{"compound": "wurtzite GaN", "system": "B_Ga–Sc_Ga, energetically preferred configuration in each charge state", "method": "hybrid DFT (HSE06)", "remark": "not checked against measurements", "change in formation energy at a hydrostatic volume change of -1.5% (charge +1, Fermi level at the valence band top) [meV]": -15, "change in formation energy at a hydrostatic volume change of +1.5% (charge +1, Fermi level at the valence band top) [meV]": 9, "change in formation energy at -2% biaxial strain in the (001) plane (charge +1, Fermi level at the valence band top) [meV]": 104, "change in formation energy at +2% biaxial strain in the (001) plane (charge +1, Fermi level at the valence band top) [meV]": -59, "change in formation energy at -1% strain under uniaxial stress along [100] in the most favourable orientation (charge +1, Fermi level at the valence band top) [meV]": -14, "change in formation energy at +1% strain under uniaxial stress along [100] in the most favourable orientation (charge +1, Fermi level at the valence band top) [meV]": -33}
{"compound": "wurtzite AlN", "system": "Hf_Al–Mg_Al, energetically preferred configuration in each charge state", "method": "hybrid DFT (HSE06)", "remark": "not checked against measurements", "change in formation energy at a hydrostatic volume change of -1.5% (charge +1, Fermi level at the valence band top) [meV]": 262, "change in formation energy at a hydrostatic volume change of +1.5% (charge +1, Fermi level at the valence band top) [meV]": -256, "change in formation energy at -2% biaxial strain in the (001) plane (charge +1, Fermi level at the valence band top) [meV]": 556, "change in formation energy at +2% biaxial strain in the (001) plane (charge +1, Fermi level at the valence band top) [meV]": -569, "change in formation energy at -1% strain under uniaxial stress along [100] in the most favourable orientation (charge +1, Fermi level at the valence band top) [meV]": 93, "change in formation energy at +1% strain under uniaxial stress along [100] in the most favourable orientation (charge +1, Fermi level at the valence band top) [meV]": -102}
{"compound": "theta-Al2O3", "system": "Mg_Al–Mg_Al, energetically preferred configuration in each charge state", "method": "hybrid DFT (HSE06)", "remark": "the pair may not be bound; the supercell may bias an open shell's anisotropy; not checked against measurements", "change in formation energy at a hydrostatic volume change of -1.5% (charge -1, Fermi level at the valence band top) [meV]": 225, "change in formation energy at a hydrostatic volume change of +1.5% (charge -1, Fermi level at the valence band top) [meV]": -227, "change in formation energy at -2% biaxial strain in the (001) plane (charge -1, Fermi level at the valence band top) [meV]": 492, "change in formation energy at +2% biaxial strain in the (001) plane (charge -1, Fermi level at the valence band top) [meV]": -528, "change in formation energy at -1% strain under uniaxial stress along [100] (charge -1, Fermi level at the valence band top) [meV]": 49, "change in formation energy at +1% strain under uniaxial stress along [100] (charge -1, Fermi level at the valence band top) [meV]": -51}
{"compound": "m-ZrO2", "system": "Ge_Zr–N_O, energetically preferred configuration in each charge state", "method": "hybrid DFT (HSE06)", "remark": "not checked against measurements", "change in formation energy at a hydrostatic volume change of -1.5% (charge +1, Fermi level at the valence band top) [meV]": -12, "change in formation energy at a hydrostatic volume change of +1.5% (charge +1, Fermi level at the valence band top) [meV]": -1, "change in formation energy at -2% biaxial strain in the (001) plane (charge +1, Fermi level at the valence band top) [meV]": -215, "change in formation energy at -1% strain under uniaxial stress along [100] (charge +1, Fermi level at the valence band top) [meV]": -29, "change in formation energy at +1% strain under uniaxial stress along [100] (charge +1, Fermi level at the valence band top) [meV]": 22}
{"compound": "4H-SiC", "system": "Ga_Si–S_C, energetically preferred configuration in each charge state", "method": "hybrid DFT (HSE06)", "remark": "not checked against measurements", "change in formation energy at a hydrostatic volume change of -1.5% (charge +1, Fermi level at the valence band top) [meV]": 289, "change in formation energy at a hydrostatic volume change of +1.5% (charge +1, Fermi level at the valence band top) [meV]": -282, "change in formation energy at -2% biaxial strain in the (001) plane (charge +1, Fermi level at the valence band top) [meV]": 777, "change in formation energy at +2% biaxial strain in the (001) plane (charge +1, Fermi level at the valence band top) [meV]": -575, "change in formation energy at -1% strain under uniaxial stress along [100] in the most favourable orientation (charge +1, Fermi level at the valence band top) [meV]": 195, "change in formation energy at +1% strain under uniaxial stress along [100] in the most favourable orientation (charge +1, Fermi level at the valence band top) [meV]": -113}
{"compound": "zinc-blende GaAs", "space_group": "F-43m", "system": "N_As–v_Ga, energetically preferred configuration in each charge state", "method": "hybrid DFT (HSE06)", "change in formation energy at a hydrostatic volume change of -1.5% (charge -2, Fermi level at the valence band top) [meV]": -224, "change in formation energy at a hydrostatic volume change of +1.5% (charge -2, Fermi level at the valence band top) [meV]": 196, "change in formation energy at +2% biaxial strain in the (001) plane in the most favourable orientation (charge -2, Fermi level at the valence band top) [meV]": -49, "change in formation energy at -1% strain under uniaxial stress along [110] in the most favourable orientation (charge -2, Fermi level at the valence band top) [meV]": -267, "change in formation energy at +1% strain under uniaxial stress along [110] in the most favourable orientation (charge -2, Fermi level at the valence band top) [meV]": -38}
{"compound": "β-Ga2O3", "space_group": "C2/m", "system": "S_O–Zn_Ga, energetically preferred configuration in each charge state", "method": "hybrid DFT (HSE06)", "remark": "not checked against measurements", "change in formation energy at a hydrostatic volume change of -1.5% (charge +3, Fermi level at the valence band top) [meV]": 341, "change in formation energy at a hydrostatic volume change of +1.5% (charge +3, Fermi level at the valence band top) [meV]": -349, "change in formation energy at -2% biaxial strain in the (001) plane (charge +3, Fermi level at the valence band top) [meV]": 186, "change in formation energy at +2% biaxial strain in the (001) plane (charge +3, Fermi level at the valence band top) [meV]": 10, "change in formation energy at -1% strain under uniaxial stress along [100] (charge +3, Fermi level at the valence band top) [meV]": -78, "change in formation energy at +1% strain under uniaxial stress along [100] (charge +3, Fermi level at the valence band top) [meV]": 78}
{"compound": "hafnon (HfSiO4)", "system": "N_O–P_Si, energetically preferred configuration in each charge state", "method": "hybrid DFT (HSE06)", "remark": "not checked against measurements", "change in formation energy at a hydrostatic volume change of -1.5% (charge -2, Fermi level at the valence band top) [meV]": 175, "change in formation energy at a hydrostatic volume change of +1.5% (charge -2, Fermi level at the valence band top) [meV]": -190, "change in formation energy at -2% biaxial strain in the (001) plane (charge -2, Fermi level at the valence band top) [meV]": 79, "change in formation energy at +2% biaxial strain in the (001) plane (charge -2, Fermi level at the valence band top) [meV]": -145, "change in formation energy at -1% strain under uniaxial stress along [100] in the most favourable orientation (charge -2, Fermi level at the valence band top) [meV]": 15, "change in formation energy at +1% strain under uniaxial stress along [100] in the most favourable orientation (charge -2, Fermi level at the valence band top) [meV]": -28}
{"compound": "diamond-cubic Ge", "space_group": "Fd-3m", "system": "N_Ge–v_Ge, energetically preferred configuration in each charge state", "method": "hybrid DFT (HSE06)", "remark": "the spin is unsure", "change in formation energy at a hydrostatic volume change of -1.5% (charge -1, Fermi level at the valence band top) [meV]": -243, "change in formation energy at a hydrostatic volume change of +1.5% (charge -1, Fermi level at the valence band top) [meV]": 216, "change in formation energy at -2% biaxial strain in the (001) plane in the most favourable orientation (charge -1, Fermi level at the valence band top) [meV]": -591, "change in formation energy at +2% biaxial strain in the (001) plane in the most favourable orientation (charge -1, Fermi level at the valence band top) [meV]": 137, "change in formation energy at -1% strain under uniaxial stress along [110] in the most favourable orientation (charge -1, Fermi level at the valence band top) [meV]": -246, "change in formation energy at +1% strain under uniaxial stress along [110] in the most favourable orientation (charge -1, Fermi level at the valence band top) [meV]": -22}
{"compound": "diamond cubic Si", "space_group": "Fd-3m", "system": "Sb_Si–Te_Si, energetically preferred configuration in each charge state", "method": "hybrid DFT (HSE06)", "change in formation energy at a hydrostatic volume change of -1.5% (charge 0) [meV]": 199, "change in formation energy at a hydrostatic volume change of +1.5% (charge 0) [meV]": -197, "change in formation energy at -2% biaxial strain in the (001) plane in the most favourable orientation (charge 0) [meV]": 266, "change in formation energy at -1% strain under uniaxial stress along [110] in the most favourable orientation (charge 0) [meV]": 51, "change in formation energy at +1% strain under uniaxial stress along [110] in the most favourable orientation (charge 0) [meV]": -103}
{"compound": "C", "space_group": "Fd-3m", "system": "Mg on C's site next to O on C's site, in its lowest form at each charge", "method": "hybrid DFT (HSE06)", "change in formation energy at a hydrostatic volume change of -1.5% (charge -1, Fermi level at the valence band top) [meV]": 541, "change in formation energy at a hydrostatic volume change of +1.5% (charge -1, Fermi level at the valence band top) [meV]": -534, "change in formation energy at -2% biaxial strain in the (001) plane in the most favourable orientation (charge -1, Fermi level at the valence band top) [meV]": 746, "change in formation energy at +2% biaxial strain in the (001) plane in the most favourable orientation (charge -1, Fermi level at the valence band top) [meV]": -1699, "change in formation energy at -1% strain under uniaxial stress along [110] in the most favourable orientation (charge -1, Fermi level at the valence band top) [meV]": 158, "change in formation energy at +1% strain under uniaxial stress along [110] in the most favourable orientation (charge -1, Fermi level at the valence band top) [meV]": -498}
{"compound": "rhombohedral perovskite AlLaO3", "system": "Ca_La–Ca_La, energetically preferred configuration in each charge state", "method": "hybrid DFT (HSE06)", "remark": "rough, as the host's stress is far from linear; the supercell may bias an open shell's anisotropy; a charge isn't stable at this strain; not checked against measurements", "change in formation energy at a hydrostatic volume change of -1.5% (charge +1, Fermi level at the valence band top) [meV]": -62, "change in formation energy at a hydrostatic volume change of +1.5% (charge +1, Fermi level at the valence band top) [meV]": 51, "change in formation energy at +2% biaxial strain in the (001) plane (charge +1, Fermi level at the valence band top) [meV]": -7, "change in formation energy at -1% strain under uniaxial stress along [100] in the most favourable orientation (charge +1, Fermi level at the valence band top) [meV]": 61, "change in formation energy at +1% strain under uniaxial stress along [100] in the most favourable orientation (charge +1, Fermi level at the valence band top) [meV]": 13}